Computed values

the gas-phase protolysis In(CH3)(NH2)2 + NH3 → In(NH2)3 + CH4 was studied in ωB97M-V//ωB97X-D3(BJ), where its Eckart tunneling factor at the highest transition state (100 °C) equals 9.7, its Eckart tunneling factor at the highest transition state (200 °C) equals 3.4, its Eckart tunneling factor at the highest transition state (300 °C) equals 2.2 and its Eckart tunneling factor at the highest transition state (400 °C) equals 1.7.

Within ωB97M-V//ωB97X-D3(BJ), gas-phase ligand exchange between Ti(CH3)2Cl2 and Al(CH3)3 to form Ti(CH3)3Cl and Al(CH3)2Cl is found to have a Eckart tunneling factor at the highest transition state (100 °C) of 1, a Eckart tunneling factor at the highest transition state (200 °C) of 1, a Eckart tunneling factor at the highest transition state (300 °C) of 1 and a Eckart tunneling factor at the highest transition state (400 °C) of 1.

the gas-phase reaction of Ru(CH2CHCHCH2)(CO)2 with CH4 giving the oxidative-addition product RuH(CH2CHCHCH2)(CH3)(CO)2 was studied in ωB97M-V//ωB97X-D3(BJ), where its Eckart tunneling factor at the highest transition state (100 °C) equals 1.5, its Eckart tunneling factor at the highest transition state (200 °C) equals 1.3, its Eckart tunneling factor at the highest transition state (300 °C) equals 1.2 and its Eckart tunneling factor at the highest transition state (400 °C) equals 1.1.

the gas-phase formation of Mo(SiCl3)Br3 and HBr from MoBr4 and SiHCl3 by silylation was studied in ωB97M-V//ωB97X-D3(BJ) (ωB97X-V for some structures), where its Eckart tunneling factor at the highest transition state (100 °C) equals 1.3, its Eckart tunneling factor at the highest transition state (200 °C) equals 1.2, its Eckart tunneling factor at the highest transition state (300 °C) equals 1.1 and its Eckart tunneling factor at the highest transition state (400 °C) equals 1.1.

Within ωB97M-V//ωB97X-D3(BJ), the gas-phase conversion of SiH2I2 to SiHI2NHC(CH3)3 via protonolysis by (CH3)3CNH2 with release of H2 is found to have a Eckart tunneling factor at the highest transition state (100 °C) of 9.5, a Eckart tunneling factor at the highest transition state (200 °C) of 3.2, a Eckart tunneling factor at the highest transition state (300 °C) of 2.1 and a Eckart tunneling factor at the highest transition state (400 °C) of 1.7.

the gas-phase ligand exchange MoCp2Cl2 + Al(CH3)3 → Mo(CH3)Cp2Cl + Al(CH3)2Cl was studied in ωB97M-V//ωB97X-D3(BJ) (remark: spin-contaminated), where its Eckart tunneling factor at the highest transition state (100 °C) equals 1, its Eckart tunneling factor at the highest transition state (200 °C) equals 1, its Eckart tunneling factor at the highest transition state (300 °C) equals 1 and its Eckart tunneling factor at the highest transition state (400 °C) equals 1.

the abstraction reaction YCl3 + CH3 → YCl2 + CH3Cl in the gas phase was studied in ωB97M-V//ωB97X-D3(BJ), where its Eckart tunneling factor at the highest transition state (100 °C) equals 1, its Eckart tunneling factor at the highest transition state (200 °C) equals 1, its Eckart tunneling factor at the highest transition state (300 °C) equals 1 and its Eckart tunneling factor at the highest transition state (400 °C) equals 1.

the gas-phase protolysis TaF5 + CH3CH2OH → Ta(CH3CH2O)F4 + HF was studied in ωB97M-V//ωB97X-D3(BJ), where its Eckart tunneling factor at the highest transition state (100 °C) equals 1, its Eckart tunneling factor at the highest transition state (200 °C) equals 1, its Eckart tunneling factor at the highest transition state (300 °C) equals 1 and its Eckart tunneling factor at the highest transition state (400 °C) equals 1.

Within ωB97M-V//ωB97X-D3(BJ), the MeCpPtMe3 + CH3CH2OH gas-phase protolysis to Pt(CH3CH2O)(CH3)3 + MeCpH (MeCpH: 1-methylcyclopentadiene) is found to have a Eckart tunneling factor at the highest transition state (100 °C) of 1, a Eckart tunneling factor at the highest transition state (200 °C) of 1, a Eckart tunneling factor at the highest transition state (300 °C) of 1 and a Eckart tunneling factor at the highest transition state (400 °C) of 1.

Within ωB97M-V//ωB97X-D3(BJ), the gas-phase conversion of BCl3 to BCl2OC(CH3)(O) via protonolysis by CH3C(O)OH with release of HCl is found to have a Eckart tunneling factor at the highest transition state (100 °C) of 1, a Eckart tunneling factor at the highest transition state (200 °C) of 1, a Eckart tunneling factor at the highest transition state (300 °C) of 1 and a Eckart tunneling factor at the highest transition state (400 °C) of 1.

the protolysis Si(CH3)3(N(CH3)2) + PH3 → CH3N(CH3)Si(CH3)2PH2 + CH4 (gas phase) was studied in ωB97M-V//ωB97X-D3(BJ), where its Eckart tunneling factor at the highest transition state (100 °C) equals 2, its Eckart tunneling factor at the highest transition state (200 °C) equals 1.5, its Eckart tunneling factor at the highest transition state (300 °C) equals 1.3 and its Eckart tunneling factor at the highest transition state (400 °C) equals 1.2.

Within ωB97M-V//ωB97X-D3(BJ), Zr(N(CH3)2)4(g) + N2H4(g) → Zr(N(CH3)2)3(NH2NH)(g) + HN(CH3)2(g) is found to have a Eckart tunneling factor at the highest transition state (100 °C) of 1, a Eckart tunneling factor at the highest transition state (200 °C) of 1, a Eckart tunneling factor at the highest transition state (300 °C) of 1 and a Eckart tunneling factor at the highest transition state (400 °C) of 1.